Calculated properties

Within r²SCAN+rVV10, HfCl4 adsorbed on a full inhibitor layer of octylphosphonic acid (bound by OctPO3H2 + OH* → PC8H18O3* + H2O; 4.1 per nm²) on a-SiO₂ slab with 4.1 surface OH per nm² (1.45 nm² cell) (remark: one patch of a glass that a learned potential made; the slab has a lower form) is found to have a shortest distance from the molecule's Hf to an inhibitor's H of 3.37 Å, a height of the precursor's Hf above the undisturbed layer's top heavy atom of 0.6 Å and a net Bader charge of the adsorbed molecule of 0.01 e. Within ωB97M-V//r²SCAN+rVV10, the reaction Co(C5H5)* + H2 → CoH* + CpH on amorphous Si3N4 with 4.3 NH2 and 4.3 NH per nm², carrying the product of N-H* + CoCp2 → N-Co(C5H5)* + CpH (1.16 nm² cell) (remark: not checked against measurements; a bond of the adsorbed molecule is much longer than in the gas; includes a rearrangement of the surface; its edge-sharing tetrahedra may be unusually reactive; one patch of a glass that a learned potential made; the precursor's own reaction is doubtful; the reference surface relaxed to a lower form; the slab has a lower form) is found to have an activation barrier (from the adsorbed state) of 0.96 eV. MoO2Cl2 adsorbed on a full inhibitor layer of p-toluidine (bound by toluidine → C7H8N* + ½ H2; 5.6 per nm²), less one molecule per cell, on clean TiN(100) surface (1.78 nm² cell) was studied in rev-vdW-DF2//r²SCAN+rVV10 (remark: not checked against measurements; it binds more strongly between the inhibitors), where its molecular adsorption energy (negative if bound) equals -0.48 eV. The reaction Ru(tmm)(CO)3 → Ru(tmm)(CO)2* + CO* (Ru(tmm)(CO)3 = tricarbonyl(trimethylenemethane)ruthenium) at a full inhibitor layer of butylsilane (bound by SiH3(nBu) → SiC4H10* + H2; 6.3 per nm²), less one molecule per cell, on clean Ru(0001) surface (1.57 nm² cell) was studied in optB88-vdW//r²SCAN+rVV10 (remark: not checked against measurements; a higher saddle may lie on the way; a spectator ligand has slipped on or left its metal; from a constrained structure, not a true saddle; other bonds change too; the inhibitors move aside, over an unknown barrier; the reference layer relaxed to a lower form), where its transition-state energy (relative to the separated reactants) equals 2.91 eV, its activation barrier (from the adsorbed state) equals 3.49 eV and its shift of the transition-state energy by the inhibitor (inhibited less uninhibited surface, each at its best site) equals 6.06 eV. Within transition-state theory on optB88-vdW//r²SCAN+rVV10, the reaction C4H4N* + H2 → pyrrole + H* at a full inhibitor layer of pyrrole (bound by pyrrole → C4H4N* + ½ H2; 4.7 per nm²) on clean W(110) surface (1.48 nm² cell, gas at 10 Pa) (remark: r2SCAN+rVV10 missed its lab check on layers' densities and losses; a barrierless path may exist; a lower path may exist; the loss may only thin the layer; the saddle may be that of another motion) is found to have a log10 of the net rate per site in s⁻¹, ignoring competing reactions (150 °C) of -9.4, a log10 of the net rate per site in s⁻¹, ignoring competing reactions (250 °C) of -7.0, a log10 of the net rate per site in s⁻¹, ignoring competing reactions (350 °C) of -5.3 and a log10 of the net rate per site in s⁻¹, ignoring competing reactions (450 °C) of -4.1. The reaction O-H* + Ru(EtCp)2 → O-Ru(EtCp)* + EtCpH (Ru(EtCp)2 = bis(ethylcyclopentadienyl)ruthenium) at a full inhibitor layer of pyridine (bound by pyridine → C5H4N* + H*; 2.0 per nm²) on a-MoO₃ with 4.1 OH/nm² (Mo native oxide model) (1.46 nm² cell, gas at 10 Pa) was studied in transition-state theory on r²SCAN+rVV10 (remark: not checked against measurements; a higher saddle may lie on the way; no saddle was found; one patch of a glass that a learned potential made; the products lie above the transition state; with estimated vibrations), where its log10 of the reaction probability per collision (250 °C) equals -12.1. The reaction Ru(acac)2(CO)2 → RuC12H14O6* (in which its C bonds to the surface's O; Ru(acac)2(CO)2 = bis(acetylacetonato)dicarbonylruthenium) on hydroxylated m-ZrO₂(1̄11) with 4.5 × 10¹⁴ bridging OH/cm² (1.33 nm² cell, gas at 10 Pa) was studied in transition-state theory on r²SCAN+rVV10 (remark: this method missed its lab check on sticking probabilities; crowded by its periodic images; includes a rearrangement of the surface; the adsorbed molecule has a nearly broken bond; the saddle may be that of another motion; with estimated vibrations), where its log10 of the prefactor of the reaction from the adsorbed state in s⁻¹ (250 °C) equals 14.0 and its log10 of the rate constant of the reaction from the adsorbed state in s⁻¹ (250 °C) equals -12.2. Trimethylindium adsorbed on a full inhibitor layer of (dimethylamino)trimethylsilane (bound by SiMe3(NMe2) + H* → SiC3H9* + C2H7N; 2.7 per nm²), less one molecule per cell, on amorphous Al2O3 with 7.2 OH per nm² (1.11 nm² cell, gas at 10 Pa) was studied in transition-state theory on r²SCAN+rVV10 (remark: not checked against measurements; one patch of a glass that a learned potential made; the slab has a lower form; with estimated vibrations), where its log10 of the equilibrium fractional coverage by the intact molecule, ignoring reactions (250 °C) equals -3.2. The reaction [C4H9S]* + HfCl4 → Cl* + [C4H9S]HfCl3 at a full inhibitor layer of butanethiol (bound by BuSH + NH2* → C4H9S* + NH3; 3.8 per nm²) on aminated (001) facet of monoclinic HfO₂ with bridge sites occupied by NH₂ at 3.8 groups/nm² and OH at 3.8 groups/nm² (1.06 nm² cell, gas at 10 Pa) was studied in transition-state theory on optB88-vdW//r²SCAN+rVV10 (remark: not checked against measurements; from a constrained structure, not a true saddle; in the adsorbed product the ligand only bridges to the surface; the constraint may raise the top; the slab has a lower form; with estimated vibrations), where its log10 of the net rate per site in s⁻¹, ignoring competing reactions (150 °C) equals -8.5, its log10 of the net rate per site in s⁻¹, ignoring competing reactions (250 °C) equals -7.1 and its log10 of the net rate per site in s⁻¹, ignoring competing reactions (350 °C) equals -6.1. Within transition-state theory on optB88-vdW//r²SCAN+rVV10, the reaction O-H* + Hf(NMe2)4 → O-Hf(NMe2)3* + HNMe2 (Hf(NMe2)4 = tetrakis(dimethylamido)hafnium) on hydroxylated rutile SnO₂(110) surface, terminal OH density 4.7 nm⁻² and bridging OH density 4.7 nm⁻² (1.29 nm² cell, gas at 10 Pa) (remark: r2SCAN+rVV10 missed its lab check on sticking probabilities; a lower, reacted state exists; an upper limit; no saddle was found; sensitive to the slab's thickness) is found to have a log10 of the reaction probability per collision (250 °C) of 0.0. Within transition-state theory on r²SCAN+rVV10, dicarbonyl(cyclopentadienyl)cobalt adsorbed on a full inhibitor layer of (dimethylamino)trimethylsilane (bound by SiMe3(NMe2) → SiC5H14N* + ½ H2; 2.0 per nm²) on clean Co(0001) surface (1.47 nm² cell, gas at 10 Pa) (remark: not checked against measurements; with estimated vibrations) is found to have a log10 of the equilibrium fractional coverage by the intact molecule, ignoring reactions (250 °C) of 0.0. H2 adsorbed on a-WO₃ (4.1 OH nm⁻²), modelling the native oxide of tungsten, bearing the surface product of O-H* + MoO₂Br₂ → O-MoO₂Br* + HBr (1.46 nm² cell, gas at 10 Pa) was studied in transition-state theory on rev-vdW-DF2//r²SCAN+rVV10 (remark: not checked against measurements; one patch of a glass that a learned potential made), where its log10 of the equilibrium fractional coverage by the intact molecule, ignoring reactions (250 °C) equals -7.2. Bis(ethylcyclopentadienyl)ruthenium adsorbed on a full inhibitor layer of butanethiol (bound by BuSH → C4H9S* + ½ H2; 5.0 per nm²) on (2×1)-O/Mo(110) with 1/2 ML of O at 3-fold sites (1.82 nm² cell) was studied in rev-vdW-DF2//r²SCAN+rVV10 (remark: not checked against measurements), where its molecular adsorption energy (negative if bound) equals -0.71 eV. Within transition-state theory on r²SCAN+rVV10, MoO2Cl2 adsorbed on a full inhibitor layer of (dimethylamino)trimethylsilane (bound by SiMe3(NMe2) → SiC5H14N* + ½ H2; 1.9 per nm²), less one molecule per cell, on clean Cu(110) surface (1.08 nm² cell, gas at 10 Pa) (remark: not checked against measurements; with estimated vibrations) is found to have a log10 of the equilibrium fractional coverage by the intact molecule, ignoring reactions (400 °C) of 0.0.